Computed values

1. Magnéli phase V<sub>9</sub>O<sub>17</sub>, ε<sub>biax</sub> = +1.5% in the (001) plane, all other strains zero: r2SCAN-L magnetic moment 0.42 μB/atom
2. MnPbSb<sub>2</sub>O<sub>8</sub> (Cmmm, orthorhombic): HSE06 hybrid DFT magnetic moment 0.26 μB/atom